Simulation summary

Compound; Case; Method; Remark; Vertical level for charge 0 → -1 above the VBM of orthorhombic HfO2 [eV]; Franck-Condon shift in the final state of the 0 → -1 charge transition [eV]; Vertical level for charge -1 → 0 above the VBM of orthorhombic HfO2 [eV]; Franck-Condon shift in the final state of the -1 → 0 charge transition [eV]; Mass-weighted distortion ΔQ (0/-1) [amu^½ Å]
O vacancy in the interfacial region of orthorhombic HfO2(100) on amorphous SiO2; interface 2, 4.5 Å deep in orthorhombic HfO2, Hf coordination 3; hybrid DFT (HSE06); "one site in one model; a metastable level; this method missed its lab check"; 6.15; 0.81; 4.42; 0.92; 3.0